First-principles data

crystal & symmetry & system & method & calculated energy gap [eV] \\
\hline
B1 Mo2 Si1 & No. 194 & - & rev-vdW-DF2 & 0.00 \\
Al1 Fe1 Ge1 & No. 129 & +4.5% shear strain between [110] and [001] & DFT-HSE06 & 0.00 \\